Simulation summary

crystal & case & functional & remark & result \\
\hline
Cu solute atom in the [001]-tilt Σ5 (310) symmetric grain boundary of bcc Mo & 0.78 nm² per solute atom & DFT-PBEsol & the same calculation in r2SCAN missed its lab check & lowest segregation energy, referenced to a substitutional site in bulk Mo (negative values favour segregation) -0.49 eV \\
NiAl(110) with a terrace F coverage of 1.1 nm⁻² & etch step *NiF + *F → NiF2(g) (the Ni is an adatom, and takes F from the terrace), 0.92 nm² slab cell & rev-vdW-DF2//r²SCAN+rVV10 & not checked against measurements; its electronic state is in doubt; the saddle may be that of another motion & kinetic barrier 0.20 eV \\
dissociation step MoO(OH)Br₂(a) → MoOBr₂(a) + OH(a) on the Si-terminated (101̄1) slab of hexagonal MoSi₂ & - & RPBE//rev-vdW-DF2 & - & activation energy (E_a) relative to the adsorbed reactant state 0.29 eV \\
amorphous indium gallium zinc oxide with an atomic ratio of In:Ga:Zn = 3:2:1 & In atom (bonded to 5 O; 2.55 Å from the defect) at interstitial H (charge -1; as a hydroxyl; nearest metals In at 2.6 Å, In at 2.7 Å, In at 2.9 Å, In at 2.9 Å and Ga at 3.2 Å) & HSE06 on r²SCAN geometries & such values missed their lab check, which had only other elements; a learned potential made the glass; it may ionize in a larger cell; metals trap two of the electrons, and in HSE06 such forms are almost never as stable as charge +1; the sign means little, as η is near 1 & ¹¹⁵In quadrupolar coupling constant C_Q 137 MHz \\
monoclinic hafnium oxide & Cu substitutional on Hf & DFT (r2SCAN) & - & Bader charge on Cu for defect charge state q = +3 1.33 e; Bader charge on Cu for defect charge state q = +2 1.37 e; Bader charge on Cu for defect charge state q = +1 1.33 e; Bader charge on Cu for defect charge state q = -2 1.21 e; Bader charge on Cu for defect charge state q = -3 0.77 e \\
transition structure for gas-phase silyl-group transfer between Zn(CH₃)₂ and Si₂H₆ to form Zn(SiH₃)(CH₃) and SiH₃CH₃ & reaction path with spin multiplicity 1 & ωB97X-D3(BJ) & - & Si···C separation in the nascent bond 2.31 Å; Mayer bond order of the developing silicon–carbon bond 0.48 \\
initially bare α-Al2O3(0001), after adsorbing 0.7 HCl per nm² & reaction HCl(g) → HCl(surface, split or whole), 1.37 nm² cell & rev-vdW-DF2//r²SCAN+rVV10 & not checked against measurements & mean reaction energy between zero coverage and this coverage -2.07 eV \\
amorphous InGaZnO4 of low density (5.24 g/cm³) & H atom (neighbours Ga at 1.62 Å (which has 3 O), In at 2.29 Å (5 O); nearest O at 2.75 and 2.79 Å) at an O vacancy holding two H (charge +2; as one H on metal and a hydroxyl; the missing O was bonded to 2 In and 1 Ga; nearest metals Ga at 1.8 Å, In at 2.3 Å, In at 2.4 Å, Ga at 3.2 Å and In at 3.4 Å) & DFT (r2SCAN) & such values missed their lab check, which had only other elements; a learned potential made the glass & ²H quadrupolar coupling constant (C_Q) 0.065 MHz; asymmetry parameter of the nuclear quadrupole interaction 0.07 \\